Calculated properties

When MgNi₂O₄ in Cm is calculated with r2SCAN+U shifted to the HSE06 gap, the n(0) is 2.63, the optical dielectric constant is 6.90, the refractive index n (λ = 589 nm) is 3.12, the birefringence in the long-wavelength limit is 0.235, the birefringence at 589 nm is 0.501 and the direct absorption onset at α = 1 μm⁻¹ is 1.78 eV.